{"formula": "OH-terminated α-cristobalite SiO2(101) bearing 4.9 single Si–OH groups per square nanometer", "case": "C atom (in C9H21HfO3; bonded to 3 H and C; one of 6 alike) of the adsorbed product of the step O-H* + Hf(OiPr)4 → O-Hf(OiPr)3* + iPrOH, surface coverage 0.61 nm⁻²", "xc": "PBEsol ΔSCF on r²SCAN+rVV10 geometries", "remark": "its lab check passed, but had no case like this; the product may have lower forms", "core-level C 1s binding energy (from the vacuum level of the adsorbate-free surface, calibrated to one measured line) [eV]": 290.24}